First-principles data

compound & symmetry & system & theory & remark & result \\
\hline
Mo2 S8 Ta1 Ti1 & P-6m2 & Se atom occupying a S lattice site (SeS) (site 1 of 4), 12.5% Se-doped & GFN1-xTB (tight binding) & doubtful: it relaxed to a cell whose proportions differ from the given one's by over 8% & mean density of states in a window of roughly ±0.4 eV centred on EF 0.499 states/eV per atom \\
Au1 Ru2 Sc3 & P4/mmm & - & HSE12s & - & mean density of states in a window of roughly ±0.4 eV centred on EF 0.351 states/eV per atom \\
Si2 Ti2 W1 & P4/mbm & neutral Si vacancy (VSi), 30-atom host supercell & HISS & - & mean density of states in a window of roughly ±0.4 eV centred on EF 0.331 states/eV per atom \\
La2 Sc1 Y1 & Cm & - & r2SCAN & - & mean density of states in a window of roughly ±0.4 eV centred on EF 1.345 states/eV per atom \\
Al2 Y3 Zn1 & P-3m1 & - & HSE06 & - & mean density of states in a window of roughly ±0.4 eV centred on EF 0.385 states/eV per atom \\
Ag1 Ba1 Pd1 Sr1 & F-43m & Cd atom occupying an Ag lattice site (CdAg), 1 of 8 replaced & HSEsol & - & mean density of states in a window of roughly ±0.4 eV centred on EF 0.498 states/eV per atom \\
NiRh7Pd2 & C2 & - & HSE06 & doubtful: the cell isn't fully relaxed & mean density of states in a window of roughly ±0.4 eV centred on EF 0.592 states/eV per atom; spin polarization ratio near the Fermi energy -51.58 %; highest spin moment of any atom 1.488 μB; mixing energy relative to Rh4Pd and Ni4Pd in the Immm structure -55.61 meV per atom \\
Na1 O9 Sr2 Ta3 & P-3m1 & - & HSEsol & - & mean density of states in a window of roughly ±0.4 eV centred on EF 0.165 states/eV per atom \\
C15 TaV2 & Fd-3m & In atom occupying a vanadium lattice site (In_V), 1 of 16 replaced & HSE06 & - & mean density of states in a window of roughly ±0.4 eV centred on EF 0.593 states/eV per atom \\
211 MAX phase Nb2AlC & - & Pd atom occupying a Nb lattice site (PdNb), 1 of 16 replaced & r²SCAN+SOC & - & mean density of states in a window of roughly ±0.4 eV centred on EF 0.371 states/eV per atom \\
B8 Nb7 Ru6 & P6/m & - & r2SCAN & - & mean density of states in a window of roughly ±0.4 eV centred on EF 0.370 states/eV per atom \\
Ti2NbRu6Al3 & P-3m1 & neutral Al-on-Ti antisite, 36-atom cell & HSE06 & - & mean density of states in a window of roughly ±0.4 eV centred on EF 0.478 states/eV per atom \\